Simulation summary

Compound  Space group  Case  Method  Remark  Result
(001) MnP-type platinum monogermanide surface  Pnma  12.1 Å film  optB88-vdW  -  density of states within about 0.2 eV of the Fermi level 0.345 states/eV per atom
MgGeN2 (magnesium germanium nitride)  P3m1  -  PET-OMat-S (machine-learned potential)  -  bulk modulus 125 GPa
AlCl3 (aluminium trichloride)  -  ultrathin sheet  WC  -  ionization potential 8.07 eV
TiHfZrGeO8  Pm  -  PBEsol  -  hole mass (harmonic mean over directions) 2.867 m_e; energy of mixing from ZrTi2GeO8 and ZrHf2GeO8 in the Pm structure 7.016 meV/atom
Hf3Zr3Pd2Si8  Pm  Al substituting for Si (site 3 of 8), 12.5% Al  r2SCAN  doubtful: the result may have an error that comes from the set-up or the analysis  mean distance from the doped site to its 9 nearest neighbours 2.773 Å
(110) ZnLi2Ge surface  F-43m  8.6 Å film  PBE  -  density of states within about 0.2 eV of the Fermi level 0.101 states/eV per atom
WCrNb5TiC4  Pm  -  PBEsol  -  theoretical band gap 0.00 eV
(10-10) PdMnGe surface  P-62m  10.1 Å film  PBEsol  -  density of states within about 0.2 eV of the Fermi level 0.459 states/eV per atom; spin polarisation near the Fermi level -36.12 %; largest spin moment on one atom 3.527 μB
Ta2NbAl9  C2/m  neutral N interstitial, 36-atom cell  PBE  -  density of states within about 0.4 eV of the Fermi level 0.216 states/eV per atom
(001) TiWO4 surface  P2_1/c  9.9 Å film  PBE  -  surface energy 0.73 J/m²
ordered LiCl0.5I0.5  R-3m  V_I (q = 0), 28-atom cell  HSE06  -  theoretical widest gap near the Fermi level 2.369 eV; theoretical gap between filled and empty levels 1.478 eV; net spin moment of the cell 1 μB; largest spin moment on one atom 0.018 μB
ordered Sb2Se1.5Te1.5  Cm  ultrathin sheet, 3 layers  r²SCAN+D3(BJ)  -  mean distance to the nearest neighbour 2.912 Å; height between the outermost atoms 27.29 Å; mean spacing of the layers 10.08 Å